Calculated properties

## LiLuPtSn (space group F4̄3m)
DFT-PBEsol results
atomic volume: 17.7 Å³ per atom

## HfSn₂O₆ (space group P3̄1m)
N12 results
remark: without LO-TO splitting
highest-frequency Γ mode without LO–TO splitting: 717 cm⁻¹

## ordered K₀.₅Rb₀.₅AlTe₂ (space group P2/m)
DFT (LDA) results
static dielectric constant κ: 12.4

## ScGeSbTe₄ (space group R3m)
DFT (LDA) results
remark: without LO-TO splitting
highest-frequency Γ mode without LO–TO splitting: 244 cm⁻¹

## Be3Hg5S6Se2 (space group P3m1)
DFT (LDA) results
atomic volume: 21.0 Å³ per atom

## TiSnS₂Se₂ (space group P3̄m1), with the lattice vectors of TiPtS₂Se₂
HSE06+D3(BJ) results
remark: doubtful: the gap is so narrow that the bands may be crossed or inverted
calculated minimum direct energy gap: 0.496 eV

## Mn2P (space group P4/nmm)
hybrid DFT (HSE06) results
remark: not the ground state; doubtful; without LO-TO splitting
highest-frequency Γ mode without LO–TO splitting: 290 cm⁻¹

## RbAgSnCl₆ (space group P312)
DFT-PBEsol results
C33: 13.82 GPa
C44: 6.01 GPa
ν (Hill average): 0.358
aggregate compressional wave velocity VP: 2.569 km s⁻¹
polycrystalline transverse sound velocity: 1.206 km s⁻¹
Debye temperature ΘD from the average sound velocity: 128.3 K

## Sc₄HfCu (space group P4/mmm), with the lattice vectors of Sc₄HfAg
hybrid DFT (HSE06) results
calculated Eg: 0.00 eV

## Mg₃ZnCd₂Cl₆ (space group C2/m)
hybrid DFT (HSE06) results
atomic volume: 30.1 Å³ per atom

## Ca₂Au₃Ga (space group Pmm2), with the lattice vectors of Ba₂Au₃Ga
DFT (r2SCAN) results
calculated Eg: 0.00 eV

## TiNbAl₆ (space group C2/m)
WC results
DOS within ~0.2 eV of EF: 0.335 states/eV per atom

## Ti₄MoIr₃ (space group I4/mmm)
BLYP results
remark: doubtful: it includes the strain energy of another functional's geometry
formation energy from the elements: -0.80 eV atom⁻¹

## Mg2NbAg3 (space group P4/mmm), on the lattice of Mg2NbPd3
hybrid DFT (HSE06) results
calculated Eg: 0.00 eV

## BeCdSe2 (space group Pmc21)
DFT-PBEsol results
atomic volume: 21.9 Å³ per atom

## MoPd (space group Pmma)
rVV10 results
atomic volume: 15.7 Å³ per atom

## ordered CdS₀.₈Se₀.₂ (space group Imm2)
DFT-PBEsol results
lowest q = 0 optical phonon frequency ν_opt (minus sign if imaginary): 36.44 cm⁻¹
average lattice thermal conductivity at room temperature: 8.870 W m⁻¹ K⁻¹
Tr(κL)/3 at room temperature with zero isotopic mass variance: 9.104 W m⁻¹ K⁻¹

## ZrAuHg₄ (space group P6/mmm)
DFT (LDA) results
calculated Eg: 0.00 eV

## CsCaIrH₆ (space group F4̄3m)
rev-vdW-DF2 results
remark: doubtful
reciprocal of the direction-averaged inverse hole effective mass: 7.122 m_0

## CdPbP₂ (space group I4̄2d)
PET-OMat-S (machine-learned potential) results
atomic volume: 27.9 Å³ per atom

## Y₂ZnIn (space group P4/mmm), +1.2% uniaxial deformation along [001]
DFT (r2SCAN) results
atomic volume: 24.6 Å³ per atom

## Be3Zn3S5Se (space group P3m1), +1% biaxial strain in the (0001) plane
PET-MAD-S 1.6 (machine-learned potential) results
atomic volume: 17.7 Å³ per atom

## CsInS₂ (space group I4/mcm)
DFT-PBEsol results
C13: 7.60 GPa
C33: 96.93 GPa
C44: 9.95 GPa
ν (Hill average): 0.271
aggregate compressional wave velocity VP: 3.054 km s⁻¹
polycrystalline transverse sound velocity: 1.711 km s⁻¹

## VCrPt₄ (space group Pmmm), +1.5% uniaxial deformation along [010]
DFT (r2SCAN) results
remark: doubtful; without LO-TO splitting
highest-frequency Γ mode without LO–TO splitting: 229 cm⁻¹